{"formula": "Cr4GeC2As", "sg": "P-6m2", "case": "P atom occupying a C lattice site (P_C), 1 of 8 replaced", "xc": "DFT (r2SCAN)", "remark": "doubtful", "net spin moment of the cell [μB]": 30.75}
{"formula": "cubic zinc nitride", "case": "Ge atom occupying a N lattice site (Ge_N) (site 1 of 2), 1 of 16 replaced", "xc": "DFT-LDA", "remark": "doubtful", "net spin moment of the cell [μB]": 0.470, "largest spin moment on one atom [μB]": 0.188}
{"formula": "tin(IV) sulfide", "sg": "I41/amd", "case": "Rh atom occupying a Sn lattice site (Rh_Sn), 1 of 8 replaced", "xc": "vdW-DF-C09", "remark": "doubtful", "net spin moment of the cell [μB]": 0.002, "largest spin moment on one atom [μB]": 0.001}
{"formula": "barium tin oxide", "sg": "Imma", "case": "Ga atom occupying a Sn lattice site (Ga_Sn), 1 of 6 replaced", "xc": "DFT (r2SCAN)", "remark": "doubtful", "net spin moment of the cell [μB]": 0.993}